Simulation summary

Task: estimate the r2SCAN result for a single interstitial Sb atom in a-Al₂O₃ (charge +1, Fermi level at mid-gap, mean over cells' lowest sites) (remark: not checked against measurements; a learned potential made the glass).
Answer: solution energy relative to an isolated Sb atom 0.25 eV

Q: What does harmonic transition-state theory on r²SCAN+rVV10//rev-vdW-DF2 give for the reaction Ni(tmeda)Cl* + Al(CH3)2Cl2* → Ni(tmeda)(CH3)Cl* + Al(CH3)Cl2* on Al-terminated Ni2Al3(10-11) (tmeda: tetramethylethylenediamine) (remark: the same calculation in rev-vdW-DF2 missed its lab check on barriers; the barrier may be far too high, as the path may not begin at the reactant's lowest pose; further bonds break past the saddle)?
A: The log10(kf/s⁻¹) at 200 °C, per site at unit coverages is -6.5, the log10(kf/s⁻¹) at 300 °C, per site at unit coverages is -3.3 and the log10(kf/s⁻¹) at 400 °C, per site at unit coverages is -1.0.

Task: estimate the r2SCAN result for a Zn atom (bonded to 4 O; 3.81 Å from the defect) at an O vacancy (charge 0; the missing O was bonded to 2 In, 1 Ga and 1 Zn; nearest metals In at 2.3 Å, In at 2.4 Å, Zn at 2.5 Å, Ga at 3.0 Å and Zn at 3.2 Å) in amorphous In-Ga-Zn oxide (In:Ga:Zn = 2:1:3) (remark: such values missed their lab check; a learned potential made the glass; the sign means little, as η is near 1).
Answer: ⁶⁷Zn quadrupole coupling C_Q (eQV_zz/h) -19.4 MHz and quadrupolar asymmetry parameter ηQ 0.99

Task: estimate the r²SCAN+rVV10//rev-vdW-DF2 result for the reaction CH3CH2CH3* → CH3CHCH3* + H* on Ni/Si-terminated NiSi(010) (axes b < a < c) (remark: the same calculation in rev-vdW-DF2 missed its lab check).
Answer: activation energy from the adsorbed reactant 1.14 eV and Ea,app (from the gas-phase reactant) 0.78 eV

Q: What does transition-state theory on PBEsol give for an isolated Hf adatom at the A-type step (square microfacet) of Pd(111) (remark: the same calculation in r2SCAN+rVV10 missed its lab check on barriers; the adatom is metastable, as it's lower once it enters or rearranges the surface; only a scale, as the barrier is under 3 kT)?
A: The k_terrace per path for hopping (T = 100 °C) is 1.4e+11 s⁻¹, the k_terrace per path for hopping (T = 250 °C) is 3.1e+11 s⁻¹ and the k_terrace per path for hopping (T = 400 °C) is 4.8e+11 s⁻¹.

Task: estimate the r²SCAN with HSE06 band edges result for selenium on the oxygen site in rhombohedral ordered PbZr₀.₅Ti₀.₅O₃ [#160] (on the 9b site with 1 Ti + 1 Zr neighbours at a mean 2.05 Å) (remark: a lower state may be missing; an unsure finite-size correction).
Answer: zero-phonon transition energy for electron capture by the q = +6 defect 2.37 eV, relaxation energy E_rel (electron capture, initial charge +6) 0.48 eV, mean phonon energy Eph for capture of an electron by the +6 charge state 50 meV, Huang–Rhys factor S (lower bound, electron capture, q = +6) 9.5, configuration-coordinate crossing-point barrier for electron capture by the +6 charge state 1.86 eV and 300 K emission peak width (FWHM) for capture of a CBM electron by the +6 charge state 0.42 eV

Q: What does CCSD(T)//ωB97X-D3(BJ) give for the gas-phase dissociative ionization e⁻ + Ge(allyl)2 → Ge(allyl) + allyl⁺ + 2 e⁻ (remark: not checked against measurements)?
A: The thermochemical threshold at 0 K is 10.20 eV.

Q: What does RPBE//r²SCAN+rVV10 give for the reaction SiH2I2(g) → SiH2I* + I* (dissociative adsorption; SiH2I goes to the Ge rest atom and I to the Ge adatom) at an adatom and the nearest rest atom (bare Ge and bare Ge) on adatom-reconstructed clean Ge(111)-2×2 (1.66 nm² cell) (remark: r2SCAN+rVV10 missed its lab check on barriers)?
A: The transition-state energy relative to the adsorbed state is 0.15 eV, the ΔE‡ measured from the infinitely separated reactants is 0.35 eV, the backward reaction barrier is 1.05 eV and the Ea,overall (largest energy increase from any state to a later one) is 0.35 eV.

Q: What does transition-state theory on HSE06-D3(BJ)//r²SCAN+rVV10 give for the reaction Ge2H6(g) → GeH3* + GeH3* (dissociative adsorption; the two halves go to facing atoms of two dimer rows) at whichever two nearby dimer atoms give the lowest path (bare Si and bare Si) on clean Si(001)-(2×1) surface, εxx = εyy = +1.5% (2.44 nm² cell) (remark: r2SCAN+rVV10 missed its lab check on barriers; a barrierless path may exist; a spin crossing wasn't calculated; the path was followed in a higher electronic state)?
A: The base-10 logarithm of the rate constant (s⁻¹) at 400 °C, with the adsorbed state as the initial state is 8.0 and the base-10 logarithm of the rate constant (s⁻¹) at 600 °C, with the adsorbed state as the initial state is 9.2.

Q: What does HSE06 on r²SCAN geometries give for an O atom (bonded to 3 In and 1 Ga; 3.12 Å from the defect) at an O vacancy holding one H (charge +1; as H on metal; the missing O was bonded to 4 In; nearest metals In at 2.0 Å, In at 2.3 Å, In at 2.4 Å, In at 2.5 Å and In at 3.3 Å) in a-In-Ga-O (cation ratio In:Ga = 2:1) (remark: such values missed their lab check; a learned potential made the glass; includes a lasting rearrangement of the glass; the sign means little, as η is near 1)?
A: The ¹⁷O NMR quadrupolar coupling parameter C_Q is -2.27 MHz.

Q: What does harmonic transition-state theory on optB88-vdW//rev-vdW-DF2 give for the reaction O2* → 2 O* on Al/Cu-terminated θ-CuAl2(101) (remark: the same calculation in rev-vdW-DF2 missed its lab check on barriers; it probably has a faster way to split)?
A: The log10 kf(200 °C) in s⁻¹ is 13.0, the log10 kf(300 °C) in s⁻¹ is 13.1, the log10 kf(400 °C) in s⁻¹ is 13.1, the log10 kb (s⁻¹ per site, unit coverages) at 300 °C is -32.9 and the base-10 logarithm of the reactive sticking coefficient at 300 °C is 0.0.

Task: estimate the B2GP-PLYP-D3(BJ)//ωB97X-D3(BJ) result for the gas-phase dissociative ionization e⁻ + LaH(OiPr)2 → LaH(OiPr)⁺ + OiPr + 2 e⁻ (remark: not checked against measurements).
Answer: thermochemical threshold at 0 K 9.96 eV

Task: estimate the r²SCAN on HSE06 geometries result for a defect pair of sodium on the magnesium site and boron on the magnesium site in periclase (MgO) (charge -1, spin 1/2, about Cs symmetry, nucleus: O with 1 B at 1.57 Å and 5 Mg at 2.08 to 2.32 Å, 1.57 Å from the atom with the most spin).
Answer: electric quadrupole interaction constant eQV_zz/h of O-17 -4.20 MHz and Voronoi spin population of the atom 0.041 electrons

Q: What does r²SCAN molecular dynamics give for one impact of a neutral 5 eV H atom on clean TiN(100) (incident along the normal, on a line that passes 1.08 Å from N at the top and 1.12 Å from Ti 0.2 Å below the top, slab at 0 K) (remark: not checked against measurements; one trajectory, not a mean; leaves out the loss to the electrons, which may be larger)?
A: The substrate broken-bond count (final state) is 0.00.

Task: estimate the r²SCAN on r²SCAN+rVV10 geometries result for an O atom (in C2H5O; bonded to C, and to Y of the surface; accepting 2 H bonds from O) of reacted EtOH (split into C2H5O (on Y) and H (on O)) on OH-terminated bixbyite Y₂O₃(111) with a bridging OH density of 3.1 nm⁻² (coverage 0.52 per nm²) (remark: other products may be lower).
Answer: net Bader charge of the oxygen atom in the ground state -1.31 e, Q_Bader of O (final state, incl. core-hole charge) -0.75 e and Bader electrons gained by the adsorbate upon core-hole creation (overestimates the charge transfer) 0.20

Q: What does optB86b-vdW on r²SCAN geometries give for the magnesium–vacancy pair moving on the titanium sublattice in tetragonal Ti₂CN [#141] (an ordered alloy) (remark: the same calculation in r2SCAN missed its lab check; diffusion in real samples may be far faster)?
A: The diffusion activation energy at the equilibrium vacancy concentration, bulk Ti reference is 10.23 eV.

Task: estimate the HSE06+rVV10 on r²SCAN+rVV10 geometries result for lone niobium atom on a free-standing one-layer 1H-WSe₂ membrane with a small pore of two neighbouring missing Se columns (where it lands, in a periodic sheet of 77 atoms).
Answer: HOMO energy relative to the vacuum level on the atom's side -5.03 eV and bottom empty electronic level, measured from the vacuum level on the side where the atom sits -4.14 eV

Task: estimate the r2SCAN result for wurtzite AlN doped with Y (25% of all cation sites), with the dopants restricted to alternating c-planes (stress-free, Al36Y12N48 cell, lowest unconstrained path found for polarization reversal in 48 formula units) (remark: not checked against measurements).
Answer: ΔEsw (switching barrier) 58.7 meV per formula unit

Task: estimate the TASK result for near-interface C interstitial in nitrided SiO₂/4H-SiC on the polar faces (0.6 Å into the amorphous SiO2 from interface 2, the C face, (000-1), of 4H-SiC against nitrided SiO2, bonded to 1 C + 3 Si at charge +2, bonded to 1 C + 2 Si at charge -4) (remark: one site in one model; one charge is only metastable; includes a wider rearrangement of the stack; the defect moves or rebonds away from this site; the same calculation in HSE06 missed its lab check).
Answer: Fermi level above the 4H-SiC VBM at which charge states 0 and -1 have equal formation energy 2.99 eV

Task: estimate the r2SCAN result for a defect pair of a sulfur monovacancy and rhenium on the molybdenum site in molybdenite (MoS₂) [#194] (2H polytype, at the measured lattice, charge +1, atom: Mo with 5 S at 2.37 to 2.39 Å, 2.4 Å from the defect).
Answer: net Bader charge on Mo in the ground state 1.14 e

Q: What does r2SCAN give for a Si vacancy near the interface of coherently strained Ge on Si(001) (0.7 Å into the Si from interface 1, at a site bonded to 2 Ge + 2 Si) (remark: one site in one model; one charge is only metastable; a nearby site is lower; a lower state of another sort isn't counted; the same calculation in HSE06 missed its lab check)?
A: The 0/-1 trap level above the germanium valence band edge is -0.28 eV and the -1/-2 trap level above the germanium valence band edge is -0.06 eV.

Task: estimate the r²SCAN on r²SCAN+rVV10 geometries result for a C atom (bonded to H and 2 O) of intact adsorbed HCOOH on clean Cu₂O(111) surface (coverage 0.81 per nm²) (remark: another termination may be more stable; the surface is metastable, as it has a lower form; partly dissociated, with a bond stretched by over 18%; includes a rearrangement of the slab; less sure, as electrons probably drifted into a level that the hole pulls down).
Answer: Q_Bader of C (final state, incl. core-hole charge) 0.46 e and Bader electrons gained by the adsorbate upon core-hole creation (overestimates the charge transfer) 0.63

Task: estimate the transition-state theory with Eckart tunneling on ωB97M-V//ωB97X-D3(BJ) result for the gas-phase protolysis MoCp2Cl2 + CH3OH → Mo(CH3O)CpCl2 + CpH (remark: this method missed its lab check on rates; needs a change of spin, so may be far slower; another path, which needs no crossing of spins, may set the rate).
Answer: log10 of the per-collision reaction probability at 100 °C for the triplet pathway in the high-pressure limit -19.1, log10 of the per-collision reaction probability at 200 °C for the triplet pathway in the high-pressure limit -16.2, log10 of the per-collision reaction probability at 300 °C for the triplet pathway in the high-pressure limit -14.2 and log10 of the per-collision reaction probability at 400 °C for the triplet pathway in the high-pressure limit -12.8

Task: estimate the HSE06-D3(BJ)//r²SCAN+rVV10 result for the ligand transfer F* + TiCl4 → Cl* + TiFCl3, which hands Cl to a top Ga atom (originally bonded to 3 F and 2 O; already with 2 Cl in place of as many F) on surface-fluorinated β-Ga₂O₃(010), 11.6 F nm⁻² (1.37 nm² cell) (remark: not checked against measurements; the ligand ends on another atom; the surface is metastable, as it has a lower form).
Answer: overall reaction energy, separated reactants to separated products -0.60 eV